First-principles data

Calculations on WH(O)F3 + BH3 → WH2(O)F2 + BH2F (gas-phase ligand exchange) with r²SCAN-D4//ωB97X-D3(BJ) (remark: not checked against measurements) yield a reaction enthalpy at 298 K of -19.8 kJ/mol. With r2SCAN, we obtain for F-segregated Ru(0001)/3C-SiC(111) coincidence interface, Si-terminated (solute on an Ru site 0.3 Å from the interface, one per 0.76 nm², 4:3 cell match, 30° rotation, SiC strain 1.4% and 1.4%) (remark: not checked against measurements; an idealized interface, with no sites tried inside the SiC; the solute relaxes over 1 Å off that site) a segregation energy from a substitutional site in bulk Ru (negative if bound) of -3.04 eV. Calculations on Al on Hf's site in HfO2 (space group Pca21) (net spin 1 μB at charge 0 and 0 μB at charge -1) with HISS (remark: the same atoms are lower as another defect) yield a mass-weighted displacement ΔQ between the charge states (0/-1) of 3.65 amu^½ Å and a largest displacement of an atom between the charge states (0/-1) of 0.23 Å. Calculations on the band of the wag of NH2 bonded to Si (4 modes per cell) at the reacting site before the step N-H* + HfCl4 → N-HfCl3* + HCl on Si(100)-(2×1), with one NH2 and one H on each dimer, and every NH2 on the same side of the row (1.2 nm² cell) with PBEsol (remark: not checked against measurements; rough, from few k-points) yield an infrared intensity (per cell, summed over both in-plane directions) of 890 km/mol. Calculations on Re grain-boundary diffusion in the (11-22)[1-100] symmetric tilt GB of HCP Ru with RPBE (remark: the same calculation in r2SCAN missed its lab check) yield an energy of the substitutional Re above the most stable state of Re there of 0.00 eV and an energy of the pair of substitutional Re and a vacancy on Ru sites above the most stable state of Re there of 2.15 eV. Calculations on the point defect Ag_{Hf} in hafnon (HfSiO4) with r2SCAN (remark: this charge state isn't settled) yield a Bader charge of the Ag atom (defect charge +1) of 1.48 e, a Bader charge of the Ag atom (defect charge 0) of 1.47 e, a Bader charge of the Ag atom (defect charge -1) of 1.38 e, a Bader charge of the Ag atom (defect charge -2) of 1.20 e and a Bader charge of the Ag atom (defect charge -3) of 0.74 e. Calculations on the aqueous cleavage of the Si-P bond of Si(OH)3-PH2 (a cluster model of phosphorus-doped silicon) by OH⁻ (3 further explicit waters, etchant at 1 mol/L, associative path) with ωB97M-V/C-PCM//B3LYP-D4 (remark: this method missed its lab check; the change with temperature is unreliable) yield a log10 of the Eyring rate per bond in s⁻¹ (80 °C, 1 mol/L of etchant) of 4.8. Calculations on Si3Ge (P-4m2) with In on 3.12% of the Ge sites (3.8×10²⁰ cm⁻³) (ordered alloy, periodic array of neutral dopants, at the undoped r2SCAN lattice, no spin-orbit coupling) with r2SCAN (remark: the same calculation in HSE06 missed its lab check) yield a computed change in the band gap on doping (between the host-like band edges) of -0.100 eV. With transition-state theory with Eckart tunneling on r²SCAN-D4//ωB97X-D3(BJ), we obtain for the gas-phase addition Mo((CH3)3CN)2Cl2 + SiH4 → MoH(SiH3NC(CH3)3)((CH3)3CN)Cl2 (remark: not checked against measurements; may be far slower at low pressure) a log10 of the rate constant in cm³ molecule⁻¹ s⁻¹ (100 °C, high-pressure limit) of -24.7, a log10 of the rate constant in cm³ molecule⁻¹ s⁻¹ (200 °C, high-pressure limit) of -22.5, a log10 of the rate constant in cm³ molecule⁻¹ s⁻¹ (300 °C, high-pressure limit) of -21.1 and a log10 of the rate constant in cm³ molecule⁻¹ s⁻¹ (400 °C, high-pressure limit) of -20.0. Calculations on an O atom (bonded to 3 Al at 1.77 to 2.11 Å; 2.1 Å from the defect's centre; 3.4 Å into the amorphous Al2O3 from the electrode's outer plane) at an O vacancy (2.0 Å into the amorphous Al2O3 from the electrode's outer plane) in a stack of TaN(001)/a-Al2O3/TaN(001) MIM structure with 4.8 added oxygen atoms per nm² with LAK ΔSCF on r²SCAN geometries (remark: atoms' shifts narrowly missed their lab check; one small model of the interface; the stack has a lower, rebuilt form; includes a wider rearrangement of the stack; the shift's zero is unsure by a few tenths of an eV) yield a core-level O 1s binding-energy shift (relative to the mean line 3 to 5.5 Å from the metal in the amorphous Al2O3 without the defect) of 0.00 eV. With LAK on r²SCAN geometries, we obtain for a Zn atom (neighbours O at 1.96, 2.08 and 2.12 Å; H at 1.62 Å; nearest metal Zn at 2.88 Å; 1.62 Å from the defect) at an O vacancy with one H 4.0 Å away (charge -1; as H on metal; the missing O was bonded to 1 In, 1 Ga and 1 Zn; the metals nearest to the vacant site are Ga at 1.4 Å, In at 1.7 Å, Zn at 2.2 Å, Zn at 3.3 Å and In at 3.5 Å) in amorphous InGaZnO4 (remark: such values missed their lab check; a learned potential made the glass; metals trap two of the electrons, and in HSE06 such forms are almost never as stable as charge +1) a quadrupole coupling C_Q of ⁶⁷Zn of 21.9 MHz and a field-gradient asymmetry η of 0.14. With HSE06, we obtain for an Al_{Ga}-Li_{Ga} pair in β-Ga2O3 (space group C2/m) (charge -1, spin 1/2, on the Ga site with 4 O at a mean 1.84 Å and the Ga site with 6 O at a mean 2.00 Å, about C1 symmetry, nucleus: Ga with 6 O at 1.92 to 2.09 Å, 2.01 Å from the atom with the most spin) a quadrupole coupling eQVzz/h of ⁶⁹Ga of 12.7 MHz, a field-gradient asymmetry η of 0.31, a net spin on the atom (in its Voronoi cell) of -0.007 electrons, a net s spin on the atom (in its PAW sphere) of -0.004 electrons and a net p spin on the atom (in its PAW sphere) of -0.007 electrons. With r2SCAN, we obtain for Ru hopping between interstitial positions in zinc-blende ZnS (path: the lowest for long-range travel, charge 0) (remark: not checked against measurements) a lowest principal value of the saddle's elastic dipole less the ground state's orientation average (positive if it expands the crystal) of -0.2 eV, a middle principal value of the saddle's elastic dipole less the ground state's orientation average (positive if it expands the crystal) of 4.8 eV and a highest principal value of the saddle's elastic dipole less the ground state's orientation average (positive if it expands the crystal) of 7.4 eV. With rev-vdW-DF2 on r²SCAN+rVV10 geometries, we obtain for single Sc atom on Se-deficient freestanding monolayer GaSe, one Se atom removed from the top surface (remark: not checked against measurements; may not be converged; a trap on the path costs more to leave; from below, a trap on the path costs more to leave; leaving the opening costs more) a barrier to pass through the sheet from where it lands (from above) of 0.91 eV and a barrier to pass through the sheet from where it lands (from below) of 0.48 eV. Calculations on a Si dangling bond (backed by three O) with added H near the interface of SiO2 on Si0.75Ge0.25(001) strained to Si (3.6 angstroms inside the SiO2 (amorphous) from interface 2) with HISS (remark: one site in one model; a lower structure may be missing; the same calculation in HSE06 missed its lab check) yield a passivation reaction energy (negative if exothermic) exchanging atoms with H2 molecules (Fermi level at mid-gap of Si0.75Ge0.25) of -2.04 eV. Calculations on the ligand transfer F* + SiHCl(CH3)2 → Cl* + SiHF(CH3)2, which hands Cl to a top Ga atom (originally bonded to 6 F) on GaF3(01-12) surface at a six-coordinate site (2.01 nm^2 surface supercell) with r²SCAN+rVV10 (remark: this method missed its lab check on barriers; a lower path may exist) yield an activation barrier (from the adsorbed state) of 0.96 eV, a transition-state energy (relative to the separated reactants) of -0.26 eV and a reverse barrier (from the adsorbed products) of 1.69 eV. With r²SCAN+rVV10, we obtain for the band of the C-C stretch of CH bonded to two C and Mo (mixed with the bend of CH bonded to two C and Mo; the highest in wavenumber of 3 such; one mode per cell) at the reacting site after the step C5H5* → C5H4* + H* (earlier: Cp is adsorbed alone) on bare Mo(110) (1.1 nm² cell) (remark: the product may have lower forms) a mean length of the stretching bonds of 1.435 Å, a Cartesian force constant between the bond's two atoms (along the bond) of 25.0 eV/Å² and a share of the named motion in the band of 46 %. With HSE06 ΔSCF on r²SCAN+rVV10 geometries, we obtain for a C atom (bonded to 3 C) of intact adsorbed benzaldehyde on hydroxylated monoclinic ZrO2(-111) surface (4.5 bridging OH/nm²) (adsorbed at a surface density of 0.75 × 10¹⁴ per cm²) (remark: its lab check passed, but had no case like this; a bond of the surface opens) a core-level C 1s binding energy (from the vacuum level of the adsorbate-free surface, calibrated to one measured line) of 289.59 eV. Calculations on Bi_4/1T-SnS2 (monolayer) (most stable configuration found, no reaction with the surface) with rev-vdW-DF2 (remark: the same calculation in r2SCAN+rVV10 missed its lab check; the intact adatom is only metastable) yield a binding energy per atom against isolated adatoms (positive if bound) of 1.00 eV and an energy to detach one atom as an isolated adatom of 1.45 eV. With HSE06 on r²SCAN geometries, we obtain for an O atom (bonded to 4 Zn at 1.87 to 2.16 Å) in gallium zinc oxide (amorphous, 1 Ga per 5 Zn) (melt-quench model no. 5, without defects) (remark: such values missed their lab check; a learned potential made the glass) a quadrupole coupling C_Q of ¹⁷O of 2.61 MHz. With PBEsol ΔSCF on r²SCAN+rVV10 geometries, we obtain for an O atom (in C2H5O; bonded to C, and to Y of the surface; accepting 2 H bonds from O) of reacted EtOH (split into C2H5O (on Y) and H (on O)) on hydroxylated bixbyite Y2O3(111) surface with 3.1 bridging OH groups per nm² (adsorbed at a surface density of 0.52 × 10¹⁴ per cm²) (remark: not checked against measurements; other products may be lower) a core-level O 1s binding-energy shift (relative to O bonded to H and C in gaseous EtOH) of -4.54 eV. Calculations on diffusion of oxygen in bulk iridium with r2SCAN (remark: this method missed its lab check) yield an activation energy including any defect formation of 2.86 eV. Calculations on the reaction Ru(acac)2(CO)2* → Ru(CH3C(O)CHC(CH2)O)(acac)(CO)2* + H* on Al/Ru-terminated RuAl(110) (acac: acetylacetonate) with r²SCAN+rVV10//rev-vdW-DF2 (remark: this method puts whole depositions too far uphill; the slab's lower magnetic state isn't used) yield a reaction energy (each species adsorbed separately) of -1.36 eV. With HSE06 on r²SCAN geometries, we obtain for amorphous Si2N2O with one added Pt atom (midgap Fermi level) (remark: not checked against measurements; a learned potential made the glass; the guest binds to a flaw of the glass in some cells) a most stable charge state of 0.00 e.